{"formula": "UN", "sg": "No. 225", "xc": "HSE06", "total magnetic moment per atom [μ_B/atom]": 0.12}
{"formula": "C15 ZrFe2", "sg": "No. 227", "xc": "revPBE", "total magnetic moment per atom [μ_B/atom]": 1.05, "observed": "saturation moment per atom 1.04 μB (cubic Laves, polycrystal, 4.2 K, saturation magnetization)"}
{"formula": "WCl4", "sg": "No. 12", "xc": "r2SCANh", "total magnetic moment per atom [μ_B/atom]": 0.00}
{"formula": "Eu2ZnGe2OS6", "sg": "No. 113", "xc": "HSE06", "total magnetic moment per atom [μ_B/atom]": 1.17}
{"formula": "hexagonal close-packed Y", "xc": "HSE06", "total magnetic moment per atom [μ_B/atom]": 0.71}
{"formula": "Bi3FeMo2O12", "sg": "C2/c", "xc": "LDA", "remark": "in its own antiferromagnetic order", "total magnetic moment per atom [μ_B/atom]": 0.00}
{"formula": "A15 Nb3Al", "sg": "No. 223", "xc": "SCAN", "total magnetic moment per atom [μ_B/atom]": 0.04}
{"formula": "CeRh3", "sg": "No. 221", "xc": "r2SCAN+D4", "total magnetic moment per atom [μ_B/atom]": 0.00}
{"formula": "CdI2-type CoBr2", "xc": "rVV10", "remark": "in its own antiferromagnetic order", "total magnetic moment per atom [μ_B/atom]": 0.00}
{"formula": "La3Ni", "sg": "Pnma", "xc": "revTPSS", "total magnetic moment per atom [μ_B/atom]": 0.00}
{"formula": "Eu2W3O12", "sg": "No. 15", "xc": "PBE+U", "total magnetic moment per atom [μ_B/atom]": 0.71}
{"formula": "Th7Rh3", "sg": "P63mc", "xc": "optB88-vdW", "total magnetic moment per atom [μ_B/atom]": 0.00}